{"formula": "hexagonal zirconium diboride (ZrB2)", "sg": "P6/mmm, no. 191", "case": "Ru substitutional on B", "xc": "PBEsol on r2SCAN geometries", "remark": "not checked against measurements; may not be converged with the cell's size", "Ru impurity formation energy, referenced to bulk Ru and bulk B [eV]": 5.92}
{"formula": "a-SiO2 after densification", "case": "one CO2 molecule, site of lowest insertion energy in one supercell, nearest atom of the unperturbed glass 2.01 Å from its center, tightest contact C–O 2.47 Å", "xc": "PBE0-D3(BJ) on r2SCAN+rVV10 geometries", "remark": "not checked against measurements; the glass is a bond-switching model", "energy of solution from the gas phase (negative if energetically favourable) [eV]": 0.42}
{"formula": "an extra Ru atom in amorphous ZrO2", "case": "charge +4, Fermi level at mid-gap, mean over cells' lowest sites", "xc": "PBEsol on r2SCAN geometries", "remark": "not checked against measurements; a learned potential made the glass", "solution energy with bulk ruthenium as the reference state [eV]": 2.73, "E_sol vs. isolated Ru atom [eV]": -5.04}
{"formula": "non-crystalline SiCN hydrogenated to 21 at.% H (cell formula Si46N32C26H28)", "case": "one triplet O2 molecule, site of lowest insertion energy in one supercell, nearest atom of the unperturbed glass 2.49 Å from its center, tightest contact O–H 2.44 Å", "xc": "r2SCAN+rVV10", "remark": "not checked against measurements; the glass is a bond-switching model; the search can miss sites where the gas takes an electron or reacts; for the intact gas, which may also react with the glass", "energy of solution from the gas phase (negative if energetically favourable) [eV]": -0.29, "E_sol(with ZPE) − E_sol(without ZPE) [eV]": 0.02}
{"formula": "K interstitial in a-La2O3", "case": "q = +1, E_F = E_g/2 above the VBM, average of the lowest-energy sites of all cells", "xc": "DD-PBE0 on r2SCAN geometries", "remark": "not checked against measurements; a learned potential made the glass; the glass settled further in some cells", "E_sol vs. isolated K atom [eV]": -1.88}
{"formula": "CoSi2", "sg": "Fm-3m", "case": "interstitial Ta", "xc": "PBEsol on r2SCAN geometries", "remark": "not checked against measurements", "impurity formation energy of Ta with μ_Ta = E_bulk(Ta) [eV]": 0.26}
{"formula": "interstitial Sc impurity in hydrogenated silicon carbonitride dielectric (amorphous SiCN:H, [H] = 39 at.%)", "case": "q = +3, E_F = E_g/2 above the VBM, average of the lowest-energy sites of all cells", "xc": "PBEsol on r2SCAN geometries", "remark": "not checked against measurements; the glass is a bond-switching model; the glass settled further in some cells", "solution energy with bulk scandium as the reference state [eV]": 2.74, "E_sol vs. isolated Sc atom [eV]": -1.79}
{"formula": "a-SiOₓ, x = 1.5, with a single Ca interstitial", "case": "charge state 0, averaged over the lowest-energy site in each cell", "xc": "DD-PBE0 on r2SCAN geometries", "remark": "not checked against measurements; the glass is a bond-switching model; the glass settled further in some cells", "E_sol vs. isolated Ca atom [eV]": -1.55}
{"formula": "interstitial Rh in 42% H a-SiC:H", "case": "q = +3, E_F = E_g/2 above the VBM, average of the lowest-energy sites of all cells", "xc": "r²SCAN", "remark": "not checked against measurements; the glass is a bond-switching model; charge or spin leaves the guest in some cells", "solution energy with bulk rhodium as the reference state [eV]": 5.55, "E_sol vs. isolated Rh atom [eV]": 0.15}
{"formula": "tetragonal Ru2Al3", "sg": "I4/mmm, no. 139", "case": "V_Ru–O complex, O uptake from H2O with H2 evolution, at a site bordered by 5 Al, counting the cost of creating the vacancy by moving one Ru to its elemental phase", "xc": "PBEsol on rescaled r2SCAN geometries", "remark": "not checked against measurements", "solution energy E_sol excluding zero-point energy [eV]": 1.29, "solution energy E_sol with r²SCAN ZPE [eV]": 1.06}
{"formula": "Si4O5N2 in non-crystalline form", "case": "one H2 molecule, site of lowest insertion energy in one supercell, nearest atom of the unperturbed glass 3.17 Å from its center, tightest contact H–O 2.89 Å", "xc": "r2SCAN on r2SCAN+rVV10 geometries", "remark": "not checked against measurements; a learned potential made the glass", "energy of solution from the gas phase (negative if energetically favourable) [eV]": -0.05}
{"formula": "Ir interstitial in a-Ti47N33O20", "case": "optimized from starting points in the largest free-volume pockets, avg. over sites", "xc": "RPBE on r2SCAN geometries", "remark": "not checked against measurements; a learned potential made the glass", "solution energy with bulk iridium as the reference state [eV]": 1.57}
{"formula": "Zn interstitial in a-Ta2O5", "case": "q = +2, E_F = E_g/2 above the VBM, average of the lowest-energy sites of all cells", "xc": "r²SCAN", "remark": "not checked against measurements; a learned potential made the glass", "solution energy with bulk zinc as the reference state [eV]": -1.79, "E_sol vs. isolated Zn atom [eV]": -3.27}
{"formula": "hexagonal titanium diboride (TiB2)", "sg": "P6/mmm, no. 191", "case": "Ni substitutional on Ti, chemical-potential range limited by precipitation of the pure elements or by vacancies forming spontaneously, without other compounds as competing phases", "xc": "r²SCAN", "remark": "not checked against measurements; may not be converged with the cell's size", "solution energy of Ni under Ti-rich conditions, relative to bulk Ni [eV]": 4.73, "solution energy of Ni under B-rich conditions, relative to bulk Ni [eV]": 1.37}
{"formula": "Cu interstitial in a-As2Se3", "case": "q = +1, E_F = E_g/2 above the VBM, average of the lowest-energy sites of all cells", "xc": "DD-PBE0 on r2SCAN geometries", "remark": "not checked against measurements; a learned potential made the glass; the guest binds to a flaw of the glass in some cells", "E_sol vs. isolated Cu atom [eV]": -3.35}
{"formula": "orthorhombic nickel monosilicide (NiSi)", "sg": "Pnma, no. 62", "case": "Au substitutional on Ni", "xc": "optB86b-vdW on r2SCAN geometries", "remark": "not checked against measurements", "Au impurity formation energy, referenced to bulk Au and bulk Ni [eV]": 1.77}
{"formula": "tetragonal TiAlN2", "sg": "I4_1/amd, no. 141", "case": "V_Al–O complex, O next to 2 Al and 3 Ti and 1 N, host N displaced off the lattice sites, including the vacancy's formation, O taken from H2O with release of H2, removed Al referred to the pure element", "xc": "r2SCAN+rVV10 on rescaled r2SCAN geometries", "remark": "not checked against measurements; a site further from the vacancy may bind it more", "solution energy E_sol excluding zero-point energy [eV]": 4.17, "solution energy E_sol with r²SCAN ZPE [eV]": 3.96}
{"formula": "Nb interstitial in a-TaN", "case": "optimized from starting points in the largest free-volume pockets, avg. over sites", "xc": "r²SCAN", "remark": "not checked against measurements; a learned potential made the glass", "solution energy with bulk niobium as the reference state [eV]": 0.25}
{"formula": "cubic aluminum (Al)", "sg": "Fm-3m, no. 225", "case": "bound vacancy–boron pair, B neighboring 5 Al, incl. vacancy formation, μ_B from B2H6 with H2 as product", "xc": "r2SCAN+rVV10 on rescaled r2SCAN geometries", "remark": "not checked against measurements", "solution energy E_sol excluding zero-point energy [eV]": 2.20, "solution energy E_sol with r²SCAN ZPE [eV]": 1.86}
{"formula": "Li interstitial in a-SiO2", "case": "q = +1, E_F = E_g/2 above the VBM, average of the lowest-energy sites of all cells", "xc": "HSE06 on r2SCAN geometries", "remark": "not checked against measurements; a learned potential made the glass", "E_sol vs. isolated Li atom [eV]": -3.56}
{"formula": "Ti5Si3", "sg": "P63/mcm", "case": "Mo on Ti's site, the lowest of the inequivalent sites", "xc": "PBEsol on r2SCAN geometries", "remark": "not checked against measurements", "Mo impurity formation energy, referenced to bulk Mo and bulk Ti [eV]": 0.15}
{"formula": "interstitial Ca atom in normal-density a-SiO2 generated by bond switching", "case": "q = +2, E_F = E_g/2 above the VBM, average of the lowest-energy sites of all cells", "xc": "DD-PBE0 on r2SCAN geometries", "remark": "not checked against measurements; the glass is a bond-switching model", "E_sol vs. isolated Ca atom [eV]": -4.89}
{"formula": "tetragonal titanium trialuminide (TiAl3)", "sg": "I4/mmm, no. 139", "case": "Cu substitutional on Ti", "xc": "r²SCAN", "remark": "not checked against measurements", "Cu impurity formation energy, referenced to bulk Cu and bulk Ti [eV]": 2.15}
{"formula": "an extra In atom in organosilicate glass (SiCOH) with two methyl groups to three Si", "case": "charge 0, mean over cells' lowest sites", "xc": "PBEsol on r2SCAN geometries", "remark": "not checked against measurements; the glass is a bond-switching model", "solution energy with bulk indium as the reference state [eV]": 2.45, "E_sol vs. isolated In atom [eV]": -0.27}
{"formula": "an extra Al atom in amorphous SiO2 with one OH group to six Si", "case": "charge +1, Fermi level at mid-gap, mean over cells' lowest sites", "xc": "PBEsol on r2SCAN geometries", "remark": "not checked against measurements; the glass is a bond-switching model; the glass settled further in some cells", "solution energy with bulk aluminum as the reference state [eV]": -0.99, "E_sol vs. isolated Al atom [eV]": -4.80}
{"formula": "Pb interstitial in a-InGaZnO4", "case": "q = +4, E_F = E_g/2 above the VBM, average of the lowest-energy sites of all cells", "xc": "r2SCAN+rVV10 on r2SCAN geometries", "remark": "not checked against measurements; a learned potential made the glass", "solution energy with bulk lead as the reference state [eV]": -0.64, "E_sol vs. isolated Pb atom [eV]": -3.74}
{"formula": "tetragonal dimolybdenum nitride (Mo2N)", "sg": "I4_1/amd, no. 141", "case": "Mn in an interstitial position", "xc": "RPBE on r2SCAN geometries", "remark": "not checked against measurements; the host's order may not be its lowest; the perfect host can distort, which makes this less sure; the ideal crystal is unstable in this method; a lower, rearranged form of the interstitial may be missing", "impurity formation energy of Mn with μ_Mn = E_bulk(Mn) [eV]": 3.76}
{"formula": "Ta2C", "sg": "P-3m1", "case": "Ni on Ta's site", "xc": "r²SCAN", "remark": "not checked against measurements", "Ni impurity formation energy, referenced to bulk Ni and bulk Ta [eV]": 2.96}
{"formula": "a-SiOₓ, x = 1.5, with a single Zn interstitial", "case": "q = +2, E_F = E_g/2 above the VBM, average of the lowest-energy sites of all cells", "xc": "HSE06 on r2SCAN geometries", "remark": "not checked against measurements; the glass is a bond-switching model", "E_sol vs. isolated Zn atom [eV]": 2.47}
{"formula": "amorphous SiN:H network in which H makes up 20% of the atoms (Si44N62H26 cell)", "case": "one Ne atom, site of lowest insertion energy in one supercell, nearest atom of the unperturbed glass 2.65 Å from its center, tightest contact Ne–H 2.65 Å", "xc": "PBE0-D3(BJ) on r2SCAN+rVV10 geometries", "remark": "not checked against measurements; the glass is a bond-switching model", "energy of solution from the gas phase (negative if energetically favourable) [eV]": -0.10}
{"formula": "cubic nickel monoaluminide (NiAl)", "sg": "Pm-3m, no. 221", "case": "Rh substitutional on Al, chemical-potential range limited by precipitation of the pure elements or by vacancies forming spontaneously, without other compounds as competing phases", "xc": "RPBE on r2SCAN geometries", "remark": "not checked against measurements", "solution energy of Rh under Ni-rich conditions, relative to bulk Rh [eV]": -0.16, "solution energy of Rh under Al-rich conditions, relative to bulk Rh [eV]": 0.88}
{"formula": "Ru interstitial in a-HfAl2O5", "case": "q = +4, E_F = E_g/2 above the VBM, average of the lowest-energy sites of all cells", "xc": "r²SCAN", "remark": "not checked against measurements; a learned potential made the glass; the glass settled further in some cells", "solution energy with bulk ruthenium as the reference state [eV]": 5.34, "E_sol vs. isolated Ru atom [eV]": -0.93}